First-principles data

Calculations on a regular Ga-O bond near the interface of amorphous Al2O3 on β-Ga2O3(-201) (1.8 Å into the β-Ga2O3 from interface 1, total charge 0, reaction: Ga-O + H2 → Ga-H + H-O) with HISS + transition-state theory with a kT/h prefactor (remark: one path at one site in one model; the products have a lower arrangement; not checked against measurements) yield a log10 of the zero-point-corrected reverse rate per second (at 125 °C) of 10.5 and a log10 of the zero-point-corrected reverse rate per second (at 400 °C) of 11.7.
With r2SCAN + transition-state theory with a kT/h prefactor, we obtain for a Si dangling bond backed by two Si and one O near the SiO$_2$/Si$_{0.75}$Ge$_{0.25}$(001) interface, with the Si$_{0.75}$Ge$_{0.25}$ strained to Si (0.7 Å into the Si0.75Ge0.25 from interface 2, total charge 0, reaction: Si• + H2O → Si-OH + H) (remark: one path at one site in one model; the released atom ends up bonded, not free; not checked against measurements) a log10 of the zero-point-corrected reverse rate per second (at 125 °C) of -3.1 and a log10 of the zero-point-corrected reverse rate per second (at 400 °C) of 3.7.
With HISS + transition-state theory with a kT/h prefactor, we obtain for non-defect O atom near the interface of a-InGaZnO$_4$ with an a-SiO$_2$ overlayer (interface model 2) (0.5 Å into the amorphous InGaZnO4 from interface 1, total charge +1, reaction: O-H → H on another O, sought towards the channel's middle) (remark: one path at one site in one model; an end point may not be fully relaxed; may include a change elsewhere in the stack; not checked against measurements) a log10 of the zero-point-corrected reverse rate per second (at 125 °C) of 7.8 and a log10 of the zero-point-corrected reverse rate per second (at 400 °C) of 10.1.
With HSE06 + transition-state theory with a kT/h prefactor, we obtain for regular Ga-O bond near the a-Al$_2$O$_3$/a-InGa$_3$Zn$_2$O$_8$ interface (0.9 Å into the amorphous InGa3Zn2O8 from interface 2, total charge 0, reaction: Ga-O + H2O → Ga-OH + H-O) (remark: one path at one site in one model; not checked against measurements) a log10 of the zero-point-corrected reverse rate per second (at 125 °C) of 3.1 and a log10 of the zero-point-corrected reverse rate per second (at 400 °C) of 7.3.
With r2SCAN + transition-state theory with a kT/h prefactor, we obtain for an As dangling bond (backed by one As, one Ga and one In) near the interface of Al2O3 on As-terminated In0.5Ga0.5As(001) (1.3 Å into the In0.5Ga0.5As from interface 1, the upper As-terminated (001) face of In0.5Ga0.5As against Al2O3, total charge +1, reaction: As-H + H on an anion → bare As + H2) (remark: one path at one site in one model; a lower spin state wasn't relaxed; not checked against measurements) a log10 of the zero-point-corrected reverse rate per second (at 125 °C) of -2.3 and a log10 of the zero-point-corrected reverse rate per second (at 400 °C) of 4.1.
Calculations on a regular O atom near the interface of amorphous HfO2 on amorphous In2O3 (6.5 Å into the amorphous In2O3 from interface 1, total charge +1, reaction: O-H → H on another O, sought towards the channel's middle) with HISS + transition-state theory with a kT/h prefactor (remark: one path at one site in one model; the products have a lower arrangement; not checked against measurements) yield a log10 of the zero-point-corrected reverse rate per second (at 125 °C) of 8.7 and a log10 of the zero-point-corrected reverse rate per second (at 400 °C) of 10.7.
Calculations on Si DB with Si_2O backbonding near the Al$_2$O$_3$/Si(001) interface (0.6 Å into the Si from interface 1, the upper (001) face of Si against Al2O3, total charge 0, reaction: Si• + NH3 → Si-NH2 + H) with r2SCAN+rVV10 + transition-state theory with a kT/h prefactor (remark: one path at one site in one model; the bonds that change differ from those named; the released atom ends up bonded, not free; not checked against measurements) yield a log10 of the zero-point-corrected reverse rate per second (at 125 °C) of 10.5 and a log10 of the zero-point-corrected reverse rate per second (at 400 °C) of 11.7.
With HISS + transition-state theory with a kT/h prefactor, we obtain for a regular Ge-O bond near the interface of GeO2 on Ge(001) (1.4 Å into the amorphous GeO2 from interface 1, total charge 0, reaction: Ge-O + HF → Ge-F + H-O) (remark: one path at one site in one model; may include a change elsewhere in the stack; not checked against measurements) a log10 of the zero-point-corrected reverse rate per second (at 125 °C) of 4.0 and a log10 of the zero-point-corrected reverse rate per second (at 400 °C) of 7.9.
Calculations on a near-interface C dangling bond with three Si neighbours in SiO$_2$ on the polar 4H-SiC surfaces (0.8 Å into the 4H-SiC from interface 2, the C face, (000-1), of 4H-SiC against SiO2, total charge +1, reaction: C-H → bare C + H in a nearby bond) with HISS + transition-state theory with a kT/h prefactor (remark: one path at one site in one model; the bonds that change differ from those named; the same calculation in HSE06 missed its lab check) yield a log10 of the zero-point-corrected reverse rate per second (at 125 °C) of -0.8 and a log10 of the zero-point-corrected reverse rate per second (at 400 °C) of 5.0.
Calculations on a near-interface Ga dangling bond backed by three N, SiO$_2$ on the polar faces of Al$_{0.25}$Ga$_{0.75}$N (0.6 Å into the Al0.25Ga0.75N from interface 1, the metal face, (0001), of Al0.25Ga0.75N against SiO2, total charge 0, reaction: Ga• + HCl → Ga-Cl + H) with LC-ωPBE + transition-state theory with a kT/h prefactor (remark: one path at one site in one model; the released atom ends up bonded, not free; an end point may not be fully relaxed; may include a change elsewhere in the stack; more than one step, with one saddle converged; not checked against measurements) yield a log10 of the zero-point-corrected reverse rate per second (at 125 °C) of 2.4 and a log10 of the zero-point-corrected reverse rate per second (at 400 °C) of 6.9.
Calculations on an O vacancy near the interface of amorphous Al$_2$O$_3$ on the (001) surface of bixbyite In$_2$O$_3$ (0.0 Å into the amorphous Al2O3 from interface 2, total charge +1, reaction: H in the O vacancy → the vacancy + H on a nearby anion) with HSE06 + transition-state theory with a kT/h prefactor (remark: one path at one site in one model; the products have a lower arrangement; not checked against measurements) yield a log10 of the zero-point-corrected reverse rate per second (at 125 °C) of 1.8 and a log10 of the zero-point-corrected reverse rate per second (at 400 °C) of 6.6.
Calculations on regular O site near the interface between amorphous InGaZn$_4$O$_7$ and amorphous HfO$_2$ on top of it (2.0 Å into the amorphous InGaZn4O7 from interface 2, total charge +1, reaction: O-H → H on another O, sought towards the channel's middle) with r2SCAN + transition-state theory with a kT/h prefactor (remark: one path at one site in one model; not checked against measurements) yield a log10 of the zero-point-corrected reverse rate per second (at 125 °C) of -0.4 and a log10 of the zero-point-corrected reverse rate per second (at 400 °C) of 5.3.
With r2SCAN+rVV10 + transition-state theory with a kT/h prefactor, we obtain for an O vacancy near the interface of amorphous Al2O3 on amorphous In3GaZn2O8 (6.6 Å into the amorphous In3GaZn2O8 from interface 2, total charge 0, reaction: the O vacancy + H2 → 2 H on its cations) (remark: one path at one site in one model; the H2 is bound to the site; an end point may not be fully relaxed; more than one step, with one saddle converged; not checked against measurements) a log10 of the zero-point-corrected reverse rate per second (at 125 °C) of 1.0 and a log10 of the zero-point-corrected reverse rate per second (at 400 °C) of 6.1.
Calculations on a Si dangling bond (back-bonded to two Ge and one O) near the HfO$_2$/SiO$_2$/Si$_{0.75}$Ge$_{0.25}$(001) interface with Si$_{0.75}$Ge$_{0.25}$ strained to Si (0.4 Å into the Si0.75Ge0.25 from interface 4, the lower (001) face of Si0.75Ge0.25 against SiO2, total charge +1, reaction: Si-H → bare Si + H in a nearby bond) with HISS + transition-state theory with a kT/h prefactor (remark: one path at one site in one model; the same calculation in HSE06 missed its lab check) yield a log10 of the zero-point-corrected reverse rate per second (at 125 °C) of -0.4 and a log10 of the zero-point-corrected reverse rate per second (at 400 °C) of 5.3.
With r2SCAN + transition-state theory with a kT/h prefactor, we obtain for O-vacancy defect near the interface of an amorphous Al$_2$O$_3$ film on amorphous InGaZn$_4$O$_7$ (2.6 Å into the amorphous InGaZn4O7 from interface 2, total charge +1, reaction: H in the O vacancy → the vacancy + H on a nearby anion) (remark: one path at one site in one model; the products have a lower arrangement; not checked against measurements) a log10 of the zero-point-corrected reverse rate per second (at 125 °C) of 9.4 and a log10 of the zero-point-corrected reverse rate per second (at 400 °C) of 11.1.
Calculations on a •N=Si2 center near the interface of Si$_3$N$_4$ on Si(001) (3.3 Å into the amorphous Si3N4 from interface 1, total charge 0, reaction: N• + H2 → N-H + H) with r2SCAN+rVV10 + transition-state theory with a kT/h prefactor (remark: one path at one site in one model; an end point may not be fully relaxed; more than one step, with one saddle converged; not checked against measurements) yield a log10 of the zero-point-corrected reverse rate per second (at 125 °C) of 9.9 and a log10 of the zero-point-corrected reverse rate per second (at 400 °C) of 11.4.